## the reaction SiClI3* → SiI3* + Cl* on Si-terminated PtSi(011) (axes b < a < c)
RPBE//rev-vdW-DF2 results
remark: not checked against measurements; a pose with a barely broken bond is lower
reaction energy relative to isolated adsorbed species, without coadsorbate interactions: -1.56 eV

## reaction Mo(CH2CHCH)Cp(CO)2* → MoCp(CO)2* + CH2CHCH* on Mo(110)
r2SCAN+rVV10//rev-vdW-DF2 results
remark: this method puts whole depositions too far uphill
reaction energy relative to isolated adsorbed species, without coadsorbate interactions: -0.70 eV

## H loss from adsorbed MoO₂(NH₂) to give MoO₂(NH)* and H* on β-Mo₂N(001) with Mo/N termination
RPBE//rev-vdW-DF2 results
remark: this method puts whole depositions too far uphill
reaction energy relative to isolated adsorbed species, without coadsorbate interactions: 0.21 eV

## AlN(0001) surface terminated by NH₂ on three quarters of the top Al and by NH₃ on the remaining quarter, reaction N-H* + Mo(MeCp)(CO)2(NO) → N-Mo(CO)2(NO)* + MeCpH (Mo(MeCp)(CO)2(NO) = dicarbonyl(methylcyclopentadienyl)(nitrosyl)molybdenum), supercell area of 1.00 nm²
rev-vdW-DF2//r2SCAN+rVV10 results
remark: not checked against measurements; the gaseous product is hardly bound there; the polar slab has an unscreened field
reaction energy from the separated reactants to the adsorbed products: 2.15 eV

## dissociation step *RuCl₂(CO)₂ → *RuCl₂(CO) + *CO on N/Ru(0001) with 5.9 N atoms per nm² already on the surface, A = 1.02 nm²
r2SCAN+rVV10//rev-vdW-DF2 results
remark: this method puts whole depositions too far uphill; the layer rearranges into a higher form than its reference, and a lower one may exist
reaction energy relative to isolated adsorbed species, without coadsorbate interactions: -0.25 eV

## the reaction Al(CH3CH(CH3)O)(C2H5)2* → Al(CH3CH(CH3)O)(C2H5)* + C2H5* on Al-terminated γ-TiAl(110)
rev-vdW-DF2 results
remark: this method puts whole depositions too far uphill
reaction energy relative to isolated adsorbed species, without coadsorbate interactions: -0.04 eV

## a-SiO₂ (4.1 OH/nm²), reaction O-H* + Hf(NO3)4 → O-Hf(NO3)3* + HNO3 at a full inhibitor layer of bis(dimethylamino)dimethylsilane (bound by SiMe2(NMe2)2 + H* → SiC4H12N* + C2H7N; 2.1 per nm²), supercell area of 1.45 nm²
r2SCAN+rVV10 results
remark: not checked against measurements; one patch of a glass that a learned potential made; the slab has a lower form
ΔE_rxn (separated reactants → separated products): 0.72 eV

## W(110) with a (2×1) array of threefold-coordinated O adatoms at a coverage of 0.5 ML, reaction Hf(NEtMe)4 → Hf(NEtMe)3* + NEtMe* (Hf(NEtMe)4 = tetrakis(ethylmethylamido)hafnium), supercell area of 1.13 nm²
r2SCAN+rVV10 results
remark: not checked against measurements
reaction energy from the separated reactants to the adsorbed products: -3.35 eV